r²SCAN predicts that ScCuCr3O8 (P63mc) has a highest spin magnetic moment among all atomic sites of 2.450 μ_B.

GGA-PBE gives CrLiPBr (No. 156) (+4.5% biaxial strain in the (0001) plane) a highest spin magnetic moment among all atomic sites of 2.823 μ_B.

GGA-PBEsol predicts that Na4CuPdF8 (P-1) (-1.2% biaxial strain in the (001) plane) has a highest spin magnetic moment among all atomic sites of 0.697 μ_B, a strain energy Es of 0.790 meV per atom and a mean in-plane stress σ∥ (positive = tensile) of -0.839 GPa.

GGA-PBE predicts that Ga16Ni6PtTi6 (No. 225) has a highest spin magnetic moment among all atomic sites of 0.000 μ_B.

LDA+U gives MnCa3O4 (No. 12) (-0.5% biaxial strain in the (010) plane) a highest spin magnetic moment among all atomic sites of 4.574 μ_B, a strain energy Es of 0.526 meV per atom and a mean in-plane stress σ∥ (positive = tensile) of -1.382 GPa.

HSE gives NiMnP2S6 (No. 5) a highest spin magnetic moment among all atomic sites of 4.439 μ_B.

GGA-PBE predicts that GaNi2Mg3 (No. 227) has a highest spin magnetic moment among all atomic sites of 0.000 μ_B.

PBE+U predicts that Sr6Y2Cr4O15 (C2) has a highest spin magnetic moment among all atomic sites of 2.880 μ_B.